First-principles data

Calculations on the reaction Cl* + B2H6 → H* + B2H5Cl on 2×1 reconstruction of the Si0.5Ge0.5 (100) surface terminated with one chlorine per dimerized atom (1.22 nm² supercell, gas pressure 10 Pa) with transition-state theory on r2SCAN+rVV10 (remark: this method missed its lab check on sticking probabilities; a lower path may exist; one random arrangement of the alloy) yield a log10 of the net rate per site in s⁻¹, ignoring competing reactions (150 °C) of -17.1, a log10 of the net rate per site in s⁻¹, ignoring competing reactions (250 °C) of -13.6, a log10 of the net rate per site in s⁻¹, ignoring competing reactions (350 °C) of -11.2 and a log10 of the net rate per site in s⁻¹, ignoring competing reactions (450 °C) of -9.4.
With transition-state theory on HSE06-D3(BJ)//r2SCAN+rVV10, we obtain for the reaction aniline → NHPh* + H* (by N-H scission) on amorphous Al2O3 with 7.2 F per nm² (1.11 nm² cell, gas at 10 Pa) (remark: r2SCAN+rVV10 missed its lab check on sticking probabilities; includes a rearrangement of the surface; one patch of a glass that a learned potential made; the product can fall back, so it assumes a further step that takes 1 s; the slab has a lower form; with estimated vibrations) a log10 of the net rate per site in s⁻¹, ignoring competing reactions (150 °C) of -18.7, a log10 of the net rate per site in s⁻¹, ignoring competing reactions (250 °C) of -15.1, a log10 of the net rate per site in s⁻¹, ignoring competing reactions (350 °C) of -12.7 and a log10 of the net rate per site in s⁻¹, ignoring competing reactions (450 °C) of -11.3.
Calculations on the reaction N-H* + Ru(cymene)(chd) → N-Ru(cymene)(chd·H)* (Ru(cymene)(chd) = (1,3-cyclohexadiene)(p-cymene)ruthenium) at a full inhibitor layer of acetic acid (bound by AcOH + NH2* → C2H3O2* + NH3; 4.3 per nm²), less one molecule per cell, on amorphous Si3N4 with 4.3 NH2 and 4.3 NH per 100 Å² of surface (1.16 nm² supercell, gas pressure 10 Pa) with transition-state theory on rev-vdW-DF2//r2SCAN+rVV10 (remark: not checked against measurements; a spectator ligand has slipped on or left its metal; an unconfirmed saddle; its edge-sharing tetrahedra may be unusually reactive; one patch of a glass that a learned potential made; the product can fall back, so it assumes a further step that takes 1 s; the slab has a lower form; with estimated vibrations) yield a log10 of the net rate per site in s⁻¹, ignoring competing reactions (150 °C) of -21.6, a log10 of the net rate per site in s⁻¹, ignoring competing reactions (250 °C) of -20.3 and a log10 of the net rate per site in s⁻¹, ignoring competing reactions (350 °C) of -19.4.
With transition-state theory on ωB97M-V//r2SCAN+rVV10, we obtain for the reaction SiMe3(NMe2) → SiMe3* + NMe2* (SiMe3(NMe2) = (dimethylamino)trimethylsilane) on amorphous HfO2 bearing 6.7 fluorine atoms per square nanometer (1.19 nm² supercell, gas pressure 10 Pa) (remark: r2SCAN+rVV10 missed its lab check on sticking probabilities; a lower path may exist; one patch of a glass that a learned potential made; the product can fall back, so it assumes a further step that takes 1 s; the slab has a lower form; with estimated vibrations) a log10 of the net rate per site in s⁻¹, ignoring competing reactions (150 °C) of -5.7, a log10 of the net rate per site in s⁻¹, ignoring competing reactions (250 °C) of -4.5, a log10 of the net rate per site in s⁻¹, ignoring competing reactions (350 °C) of -6.2 and a log10 of the net rate per site in s⁻¹, ignoring competing reactions (450 °C) of -7.5.
With transition-state theory on optB88-vdW//r2SCAN+rVV10, we obtain for the reaction aniline → NHPh* + H* (by N-H scission, opening one of the surface's Si-O bonds) on methylated amorphous SiO2 (a model of SiOCH), with 2.8 Si-CH3 and 1.4 OH per nm² (1.45 nm² cell, gas at 10 Pa) (remark: r2SCAN+rVV10 missed its lab check on sticking probabilities; one patch of a glass that a learned potential made; the product can fall back, so it assumes a further step that takes 1 s; the slab may have a lower form) a log10 of the net rate per site in s⁻¹, ignoring competing reactions (150 °C) of -8.2, a log10 of the net rate per site in s⁻¹, ignoring competing reactions (250 °C) of -9.2, a log10 of the net rate per site in s⁻¹, ignoring competing reactions (350 °C) of -9.9 and a log10 of the net rate per site in s⁻¹, ignoring competing reactions (450 °C) of -10.4.
With transition-state theory on rev-vdW-DF2//r2SCAN+rVV10, we obtain for the reaction FC6H4NH2 → C6H5FN* + H* (by C-H scission) on bare Ru(0001) slab (1.01 nm² supercell, gas pressure 10 Pa) (remark: this method missed its lab check on sticking probabilities; assumes that the H is carried off) a log10 of the net rate per site in s⁻¹, ignoring competing reactions (150 °C) of 4.0, a log10 of the net rate per site in s⁻¹, ignoring competing reactions (250 °C) of 4.3, a log10 of the net rate per site in s⁻¹, ignoring competing reactions (350 °C) of 4.3 and a log10 of the net rate per site in s⁻¹, ignoring competing reactions (450 °C) of 4.3.
Calculations on the reaction [C4H10O3P]H* + Hf(NMe2)4 → [C4H10O3P]Hf(NMe2)3* + HNMe2 (Hf(NMe2)4 = tetrakis(dimethylamido)hafnium) at a full inhibitor layer of butylphosphonic acid (bound by BuPO3H2 + OH* → PC4H10O3* + H2O; 4.5 per nm²), less one molecule per cell, on hydroxylated m-ZrO2(-111), bridging OH coverage 4.5 nm⁻² (1.33 nm² supercell, gas pressure 10 Pa) with transition-state theory on rev-vdW-DF2//r2SCAN+rVV10 (remark: not checked against measurements; a chelated product may be lower; from a constrained structure, not a true saddle; the reference layer relaxed to a lower form; the top may be a constrained point on the way into the layer; with estimated vibrations) yield a log10 of the net rate per site in s⁻¹, ignoring competing reactions (150 °C) of -1.6, a log10 of the net rate per site in s⁻¹, ignoring competing reactions (250 °C) of -2.9 and a log10 of the net rate per site in s⁻¹, ignoring competing reactions (350 °C) of -3.7.
With transition-state theory on optB88-vdW//r2SCAN+rVV10, we obtain for the reaction Mo(PhEt)2 → Mo(PhEt)* + PhEt* (Mo(PhEt)2 = bis(ethylbenzene)molybdenum) at a full inhibitor layer of butylphosphonic acid (bound by BuPO3H2 → PC4H10O3* + ½ H2; 5.6 per nm²) on clean TiN(100) surface (1.78 nm² supercell, gas pressure 10 Pa) (remark: not checked against measurements; a surface atom is drawn up, over an unknown barrier; from a constrained structure, not a true saddle; its electronic state is in doubt; the final products' energy is unknown; the inhibitors move aside, over an unknown barrier; with estimated vibrations) a log10 of the net rate per site in s⁻¹, ignoring competing reactions (150 °C) of -123.8, a log10 of the net rate per site in s⁻¹, ignoring competing reactions (250 °C) of -100.5 and a log10 of the net rate per site in s⁻¹, ignoring competing reactions (350 °C) of -84.6.
With transition-state theory on rev-vdW-DF2//r2SCAN+rVV10, we obtain for the reaction MoCl5 → MoCl5* (between the inhibitors) at a full inhibitor layer of butanal (bound by butanal → C4H7O* + ½ H2; 5.9 per nm²), less one molecule per cell, on bare Mo(110) slab (1.54 nm² supercell, gas pressure 10 Pa) (remark: not checked against measurements; each molecule is taken to wait as the bound ion; from a constrained structure, not a true saddle; other bonds change too; the adsorbed precursor is ionized, so this holds only at about one per cell; the inhibitors move aside, over an unknown barrier; the product can fall back, so it assumes a further step that takes 1 s; the top may be a constrained point on the way into the layer; with estimated vibrations) a log10 of the net rate per site in s⁻¹, ignoring competing reactions (250 °C) of -3.7, a log10 of the net rate per site in s⁻¹, ignoring competing reactions (400 °C) of -6.0 and a log10 of the net rate per site in s⁻¹, ignoring competing reactions (550 °C) of -7.5.
With transition-state theory on r2SCAN+rVV10, we obtain for the reaction Hf(NMe2)4 → C8H23HfN4* + H* (by C-H scission; Hf(NMe2)4 = tetrakis(dimethylamido)hafnium) at a full inhibitor layer of pyrrole (bound by pyrrole → C4H4N* + ½ H2; 4.7 per nm²), less one molecule per cell, on bare W(110) (1.48 nm² cell, gas at 10 Pa) (remark: not checked against measurements; assumes that the H is carried off; with estimated vibrations) a log10 of the net rate per site in s⁻¹, ignoring competing reactions (150 °C) of -0.8, a log10 of the net rate per site in s⁻¹, ignoring competing reactions (250 °C) of -2.0 and a log10 of the net rate per site in s⁻¹, ignoring competing reactions (350 °C) of -2.7.
Calculations on the reaction [C6H6N]* + HfCp(NMe2)3 → NMe2* + [C6H6N]Hf(C5H5)(NMe2)2 (HfCp(NMe2)3 = (cyclopentadienyl)tris(dimethylamido)hafnium) at a full inhibitor layer of aniline (bound by aniline → C6H6N* + ½ H2; 5.4 per nm²) on bare Cu(111) slab (1.48 nm² supercell, gas pressure 10 Pa) with transition-state theory on r2SCAN+rVV10 (remark: not checked against measurements; a surface atom is drawn up, over an unknown barrier; an inhibitor lifts off the surface, over an unknown barrier; from a constrained structure, not a true saddle; the final products' energy is unknown; with estimated vibrations) yield a log10 of the net rate per site in s⁻¹, ignoring competing reactions (150 °C) of -31.7, a log10 of the net rate per site in s⁻¹, ignoring competing reactions (250 °C) of -26.2 and a log10 of the net rate per site in s⁻¹, ignoring competing reactions (350 °C) of -22.4.
With transition-state theory on r2SCAN+rVV10, we obtain for the reaction O-H* + Ge2H6 → O-GeH3* + GeH4 on a-Si2N2O (NH2: 1.7 nm⁻², OH: 3.4 nm⁻², NH: 3.4 nm⁻²) (1.18 nm² supercell, gas pressure 10 Pa) (remark: this method missed its lab check on sticking probabilities; a lower path may exist; its edge-sharing tetrahedra may be unusually reactive; one patch of a glass that a learned potential made; the saddle may be that of another motion; the slab has a lower form; with estimated vibrations) a log10 of the net rate per site in s⁻¹, ignoring competing reactions (150 °C) of -16.2, a log10 of the net rate per site in s⁻¹, ignoring competing reactions (250 °C) of -13.1, a log10 of the net rate per site in s⁻¹, ignoring competing reactions (350 °C) of -11.1 and a log10 of the net rate per site in s⁻¹, ignoring competing reactions (450 °C) of -9.5.